Formula	Case	Theory	Remark	Result
gaseous MoCl4(NH2)	name: amidotetrachloromolybdenum	CCSD(T)//ωB97X-D3(BJ)	not checked against measurements; a large triples correction	vertical ionization potential 9.00 eV
gaseous MoCl2(CO)	name: carbonyldichloromolybdenum	r2SCAN-D4//ωB97X-D3(BJ)	not checked against measurements; a ground state's spin is unsure	vertical ionization potential 8.57 eV; AIE 8.14 eV; vertical first electron affinity 2.15 eV; electron affinity (adiabatic) 2.50 eV
gaseous Al(NEtMe2)	name: (ethyldimethylamine)aluminium	CCSD(T)//ωB97X-D3(BJ)	not checked against measurements	vertical ionization potential 4.65 eV; AIE 4.58 eV
gaseous ZnMe(iBu)	name: isobutyl(methyl)zinc	r2SCAN-D4//ωB97X-D3(BJ)	this method's mean absolute error is over its lab check's limit	vertical ionization potential 8.55 eV
gaseous TiCl(OMe)2	name: chlorodimethoxotitanium	PBE0-D3(BJ)//ωB97X-D3(BJ)	not checked against measurements	vertical ionization potential 7.63 eV; AIE 7.36 eV; vertical first electron affinity 0.22 eV
gaseous Hf(OEt)3	name: triethoxohafnium	PBE0-D3(BJ)//ωB97X-D3(BJ)	not checked against measurements	vertical ionization potential 6.15 eV; AIE 5.81 eV; vertical first electron affinity 0.23 eV; electron affinity (adiabatic) 0.27 eV; vertical detachment energy (VDE) of the anion 0.32 eV
gaseous MoOCl(OH)	name: chloro(hydroxo)oxomolybdenum	PBE0-D3(BJ)//ωB97X-D3(BJ)	not checked against measurements	vertical ionization potential 9.00 eV; AIE 8.63 eV; vertical first electron affinity 1.31 eV; electron affinity (adiabatic) 1.51 eV; vertical detachment energy (VDE) of the anion 1.67 eV
gaseous IrCl3	name: iridium trichloride	r2SCAN-D4//ωB97X-D3(BJ)	not checked against measurements	vertical ionization potential 9.42 eV; vertical first electron affinity 2.91 eV
gaseous Si(OEt)	name: ethoxosilicon	PBE0-D3(BJ)//ωB97X-D3(BJ)	not checked against measurements	vertical ionization potential 6.75 eV; AIE 6.23 eV; vertical first electron affinity 0.40 eV; electron affinity (adiabatic) 0.55 eV; vertical detachment energy (VDE) of the anion 0.67 eV
gaseous Ge(allyl)Cl3	name: (allyl)trichlorogermane	PBE0-D3(BJ)//ωB97X-D3(BJ)	not checked against measurements	vertical ionization potential 9.67 eV; AIE 9.12 eV; electron affinity (adiabatic) 1.40 eV; vertical detachment energy (VDE) of the anion 3.15 eV
gaseous Ni(CO)2(NMe3)	name: dicarbonyl(trimethylamine)nickel	B2GP-PLYP-D3(BJ)//ωB97X-D3(BJ)	not checked against measurements; the double hybrid and the other functionals disagree	vertical ionization potential 8.54 eV; AIE 8.08 eV
gaseous B(OEt)3	name: triethoxyborane (TEB)	B2GP-PLYP-D3(BJ)//ωB97X-D3(BJ)	not checked against measurements	vertical ionization potential 10.15 eV; AIE 9.75 eV
gaseous SiEt(NMe2)	name: (dimethylamido)(ethyl)silicon	B2GP-PLYP-D3(BJ)//ωB97X-D3(BJ)	not checked against measurements	vertical ionization potential 7.75 eV; AIE 7.34 eV
gaseous BMe2(O2CH)	name: (formato)dimethylborane	CCSD(T)//ωB97X-D3(BJ)	not checked against measurements	vertical ionization potential 11.20 eV; AIE 9.97 eV
gaseous Al(CH2SiMe3)Cl2	name: dichloro(trimethylsilylmethyl)aluminium	r2SCAN-D4//ωB97X-D3(BJ)	this method's mean absolute error is over its lab check's limit	vertical ionization potential 9.46 eV
gaseous BeH2	name: beryllium dihydride	r2SCAN-D4//ωB97X-D3(BJ)	not checked against measurements	vertical ionization potential 11.63 eV; adiabatic ionisation energy (cation relaxes to weakly associated fragments) 10.24 eV
gaseous Sr(C5Me5)2	name: bis(pentamethylcyclopentadienyl)strontium	B2GP-PLYP-D3(BJ)//ωB97X-D3(BJ)	not checked against measurements	vertical ionization potential 6.78 eV; AIE 6.45 eV; vertical first electron affinity 0.11 eV
gaseous PI2	name: phosphorus diiodide	PBE0-D3(BJ)//ωB97X-D3(BJ)	not checked against measurements	vertical ionization potential 8.19 eV; AIE 8.16 eV; vertical first electron affinity 1.79 eV; electron affinity (adiabatic) 1.95 eV; vertical detachment energy (VDE) of the anion 1.98 eV
gaseous HfEt(NMe2)	name: (dimethylamido)(ethyl)hafnium	B2GP-PLYP-D3(BJ)//ωB97X-D3(BJ)	not checked against measurements; the spin-orbit correction may lower a closed shell slightly too much	vertical ionization potential 6.16 eV; adiabatic ionization energy (rearranged cation) 5.84 eV
gaseous InMe2(nPr)	name: dimethyl(propyl)indium	B2GP-PLYP-D3(BJ)//ωB97X-D3(BJ)	not checked against measurements	vertical ionization potential 8.50 eV; AIE 7.49 eV; electron affinity (adiabatic) 0.22 eV; vertical detachment energy (VDE) of the anion 0.94 eV
gaseous HfO	name: hafnium monoxide	CCSD(T)//ωB97X-D3(BJ)	not checked against measurements	vertical ionization potential 7.86 eV
gaseous Ga(tBu)	name: (tert-butyl)gallium	PBE0-D3(BJ)//ωB97X-D3(BJ)	-	vertical ionization potential 7.03 eV
gaseous CoO(OH)	name: hydroxooxocobalt	PBE0-D3(BJ)//ωB97X-D3(BJ)	not checked against measurements; the double hybrid and the other functionals disagree	vertical ionization potential 10.57 eV
gaseous WCp(CO)(NO)	name: carbonyl(cyclopentadienyl)(nitrosyl)tungsten	B2GP-PLYP-D3(BJ)//ωB97X-D3(BJ)	not checked against measurements; the double hybrid and the other functionals disagree; a ground state's spin is unsure; spin-contaminated	vertical ionization potential 7.95 eV; AIE 7.81 eV
gaseous Ru(NH2)2	name: diamidoruthenium	r2SCAN-D4//ωB97X-D3(BJ)	not checked against measurements; a ground state's spin is unsure	vertical ionization potential 7.44 eV; AIE 7.25 eV; vertical first electron affinity 0.58 eV
gaseous c-Si6H12	name: cyclohexasilane	ωB97M-V//ωB97X-D3(BJ)	-	vertical ionization potential 9.54 eV; AIE 8.73 eV; electron affinity (adiabatic) 0.16 eV
gaseous SnClI	name: chloroiodotin	B2GP-PLYP-D3(BJ)//ωB97X-D3(BJ)	not checked against measurements	vertical ionization potential 9.35 eV; AIE 9.16 eV; electron affinity (adiabatic) 1.72 eV
gaseous SiCl2(SMe2)	name: dichloro(dimethyl sulfide)silicon	B2GP-PLYP-D3(BJ)//ωB97X-D3(BJ)	not checked against measurements	vertical ionization potential 8.25 eV; AIE 7.51 eV; adiabatic EA (anion relaxes to weakly associated fragments) 0.71 eV; E(neutral) − E(anion) at the optimised anion geometry (weakly bound fragments) 1.68 eV
gaseous InMe(SiMe3)	name: methyl(trimethylsilyl)indium	B2GP-PLYP-D3(BJ)//ωB97X-D3(BJ)	not checked against measurements	vertical ionization potential 6.20 eV; AIE 5.31 eV; vertical first electron affinity 0.70 eV; electron affinity (adiabatic) 1.28 eV; vertical detachment energy (VDE) of the anion 1.64 eV
gaseous Ge(SiH3)	name: (silyl)germanium	r2SCAN-D4//ωB97X-D3(BJ)	not checked against measurements	vertical ionization potential 7.79 eV; AIE 7.70 eV; vertical first electron affinity 1.69 eV; electron affinity (adiabatic) 1.82 eV; vertical detachment energy (VDE) of the anion 1.88 eV
gaseous GaMe2Br	name: bromodimethylgallium	ωB97M-V//ωB97X-D3(BJ)	-	vertical ionization potential 9.78 eV
gaseous Sb(SiMe3)3	name: tris(trimethylsilyl)antimony	r2SCAN-D4//ωB97X-D3(BJ)	not checked against measurements	vertical ionization potential 7.33 eV; AIE 6.58 eV